GGA-PBE run on ordered Ge0.5Si2Sn0.5C2 in Imm2, biaxial ε∥ = +1%, (001) plane finished: density of states within about 0.2 eV of the Fermi energy = 0.097 states/eV per atom, strain energy Es = 2.282 meV atom⁻¹, average in-plane stress (tensile positive) = 2.841 GPa
DFT-LDA run on Cu2ZrP2 in P-3m1, uniaxial strain ∥ [0001]: +2.4% finished: density of states within about 0.2 eV of the Fermi energy = 0.153 states/eV per atom, strain energy Es = 5.300 meV atom⁻¹, uniaxial stress σ (positive in tension) = 4.709 GPa
r²SCAN run on WReSe4, 2D sheet finished: density of states within about 0.2 eV of the Fermi energy = 0.355 states/eV per atom
r²SCAN run on NbWMo in Fmm2, +3.6% biaxial strain in the (001) plane finished: density of states within about 0.2 eV of the Fermi energy = 0.470 states/eV per atom, average Fermi velocity = 7.847 10⁵ m/s
GGA-PBEsol run on Ti3Co3Ge2Si in P-6, +3% shear deformation between [11-20] and [1-100] finished: density of states within about 0.2 eV of the Fermi energy = 0.776 states/eV per atom, strain energy Es = 3.327 meV atom⁻¹, tangential stress = 2.730 GPa
revTPSS run on Au3Ge in Fm-3m, under 10 GPa finished: density of states within about 0.2 eV of the Fermi energy = 0.171 states/eV per atom, average Fermi velocity = 12.31 10⁵ m/s
GGA-PBE run on Cu2CoGa in Fm-3m finished: density of states within about 0.2 eV of the Fermi energy = 0.750 states/eV per atom, average Fermi velocity = 3.828 10⁵ m/s, spin polarisation near the Fermi level = -36.29 %, largest on-site spin moment = 0.658 Bohr magnetons
TPSS run on BaTiTe3 in Pm (remark: doubtful) finished: density of states within about 0.2 eV of the Fermi energy = 0.254 states/eV per atom
GGA-PBEsol run on C15 TaV2 in Fd-3m, -0.8% uniaxial strain along [111] finished: density of states within about 0.2 eV of the Fermi energy = 1.285 states/eV per atom, strain energy Es = 0.216 meV atom⁻¹, uniaxial stress σ (positive in tension) = -0.785 GPa
DFT-LDA run on HfWS5 in I4mm finished: density of states within about 0.2 eV of the Fermi energy = 0.496 states/eV per atom
DFT-LDA run on AgHf2Sb3 in P-4m2 finished: density of states within about 0.2 eV of the Fermi energy = 0.495 states/eV per atom
SCAN run on Ta6GaPb in Pm-3, constrained to the V6GaPb lattice finished: density of states within about 0.2 eV of the Fermi energy = 1.084 states/eV per atom